DFT results

Q: What does PBEsol+DMFT give for copper incorporated on the tantalum sublattice (Cu_Ta) in M-O4TaY (25% Cu)?
A: The maximum dynamically screened moment of a d shell in the paramagnetic state is 0.025 μ_B and the largest equal-time local magnetic moment of any d shell is 0.858 μ_B.